crystal & system & method & remark & result \\
\hline
substitutional Hf on the Si site near the interface of orthorhombic Hf$_{0.5}$Zr$_{0.5}$O$_2$(100) on amorphous SiO$_2$ & 2.1 Å from interface 2 in a-SiO$_2$, coordinated by 4 O & r²SCAN & one site in one model; a metastable level in HSE06; includes a wider rearrangement of the stack; involves a charge at which the stack's own anions bond to each other; not converged with the cell's size; its depth differs with its charge; the same calculation in HSE06 missed its lab check & transition level above valence band of orthorhombic Hf0.5Zr0.5O2 (+3/+2) 0.43 eV; transition level above valence band of orthorhombic Hf0.5Zr0.5O2 (+2/+1) 0.98 eV \\
V_O + N near the interface of o-Hf$_{0.5}$Zr$_{0.5}$O$_2$(100) on amorphous Al$_2$O$_3$ & in the amorphous Al$_2$O$_3$, 0.7 Å away from interface 1 & r²SCAN & one site in one model; a metastable level in HSE06; the glass itself may hold the carrier; the defect moves or rebonds away from this site; includes a wider rearrangement of the stack; the same calculation in HSE06 missed its lab check & transition level above valence band of orthorhombic Hf0.5Zr0.5O2 (+3/+2) 0.74 eV \\